Computed values

We ran r2SCAN+rVV10 on a surface W atom (bonded to 10 W, and to N of the adsorbate; level with the adsorbate-free surface's top heavy atom) beside reacted trisilylamine (split into H8NSi3 (on W) and H (on W)) on bare W(110) (coverage 0.88 per nm²) (remark: other products may be lower) and found that its minimum bond distance r_min(W–W) is 2.68 Å, its largest bonded W–W distance is 3.14 Å and its substrate–adsorbate bond distance d(W–N) is 2.27 Å.